Computed values

compound  symmetry  method  result
Hf5Ni2Pt  Ibam  r²SCAN  bare plasma frequency ω_pl 2.24 eV; Fermi-surface rms average of v_F 1.89 ×10⁵ m/s; electrical resistivity times electron MFP 19.9 ×10⁻¹⁶ Ω m²; minimum plasma energy ħω_p 1.50 eV; maximum Drude plasma frequency 2.56 eV; figure of merit ρλ along the optimal transport axis 15.9 ×10⁻¹⁶ Ω m²
AlCr2Se4  Fd-3m  r²SCAN  bare plasma frequency ω_pl 2.22 eV; Fermi-surface rms average of v_F 3.49 ×10⁵ m/s; electrical resistivity times electron MFP 37.1 ×10⁻¹⁶ Ω m²; current spin polarisation P 82 %
RhIrB  Fdd2  r²SCAN  bare plasma frequency ω_pl 2.80 eV; Fermi-surface rms average of v_F 2.01 ×10⁵ m/s; electrical resistivity times electron MFP 14.4 ×10⁻¹⁶ Ω m²; minimum plasma energy ħω_p 2.60 eV; maximum Drude plasma frequency 3.09 eV; figure of merit ρλ along the optimal transport axis 13.2 ×10⁻¹⁶ Ω m²
BaCaCuAl  R3m  r2SCAN+rVV10  bare plasma frequency ω_pl 3.11 eV; Fermi-surface rms average of v_F 3.67 ×10⁵ m/s; electrical resistivity times electron MFP 22.0 ×10⁻¹⁶ Ω m²; minimum plasma energy ħω_p 2.06 eV; maximum Drude plasma frequency 3.52 eV; figure of merit ρλ along the optimal transport axis 18.0 ×10⁻¹⁶ Ω m²
Tl2PaPuSe4  P2/m  r2SCAN+rVV10  bare plasma frequency ω_pl 0.89 eV; Fermi-surface rms average of v_F 1.71 ×10⁵ m/s; electrical resistivity times electron MFP 111 ×10⁻¹⁶ Ω m²; minimum plasma energy ħω_p 0.02 eV; maximum Drude plasma frequency 1.39 eV; figure of merit ρλ along the optimal transport axis 47.1 ×10⁻¹⁶ Ω m²
Ti2TaSi2  P4/mbm  r²SCAN  bare plasma frequency ω_pl 3.46 eV; Fermi-surface rms average of v_F 4.11 ×10⁵ m/s; electrical resistivity times electron MFP 17.9 ×10⁻¹⁶ Ω m²; minimum plasma energy ħω_p 3.11 eV; maximum Drude plasma frequency 4.05 eV; figure of merit ρλ along the optimal transport axis 12.2 ×10⁻¹⁶ Ω m²
MnRuAs  Pnma  r²SCAN  bare plasma frequency ω_pl 0.41 eV; Fermi-surface rms average of v_F 1.20 ×10⁵ m/s; electrical resistivity times electron MFP 398 ×10⁻¹⁶ Ω m²; minimum plasma energy ħω_p 0.36 eV; maximum Drude plasma frequency 0.46 eV; figure of merit ρλ along the optimal transport axis 335 ×10⁻¹⁶ Ω m²
CaHfCu10  Pmmm  r²SCAN  bare plasma frequency ω_pl 5.08 eV; Fermi-surface rms average of v_F 5.20 ×10⁵ m/s; electrical resistivity times electron MFP 11.0 ×10⁻¹⁶ Ω m²; minimum plasma energy ħω_p 3.86 eV; maximum Drude plasma frequency 6.68 eV; figure of merit ρλ along the optimal transport axis 6.78 ×10⁻¹⁶ Ω m²
Mn2RuTe6  P-31m  r2SCAN+rVV10  bare plasma frequency ω_pl 2.34 eV; Fermi-surface rms average of v_F 2.99 ×10⁵ m/s; electrical resistivity times electron MFP 30.0 ×10⁻¹⁶ Ω m²; minimum plasma energy ħω_p 1.57 eV; maximum Drude plasma frequency 2.64 eV; figure of merit ρλ along the optimal transport axis 24.0 ×10⁻¹⁶ Ω m²
Co6AlGe  P4/mmm  r²SCAN  bare plasma frequency ω_pl 5.89 eV; Fermi-surface rms average of v_F 6.32 ×10⁵ m/s; electrical resistivity times electron MFP 11.4 ×10⁻¹⁶ Ω m²; minimum plasma energy ħω_p 5.65 eV; maximum Drude plasma frequency 6.01 eV; figure of merit ρλ along the optimal transport axis 11.2 ×10⁻¹⁶ Ω m²
Ba2RhZnN  P4/mmm  r2SCAN+rVV10  bare plasma frequency ω_pl 3.92 eV; Fermi-surface rms average of v_F 5.68 ×10⁵ m/s; electrical resistivity times electron MFP 19.1 ×10⁻¹⁶ Ω m²; minimum plasma energy ħω_p 3.88 eV; maximum Drude plasma frequency 4.01 eV; figure of merit ρλ along the optimal transport axis 17.7 ×10⁻¹⁶ Ω m²
NbNiPt2  Pmmn  r²SCAN  bare plasma frequency ω_pl 3.89 eV; Fermi-surface rms average of v_F 4.15 ×10⁵ m/s; electrical resistivity times electron MFP 14.9 ×10⁻¹⁶ Ω m²; minimum plasma energy ħω_p 2.80 eV; maximum Drude plasma frequency 4.57 eV; figure of merit ρλ along the optimal transport axis 10.9 ×10⁻¹⁶ Ω m²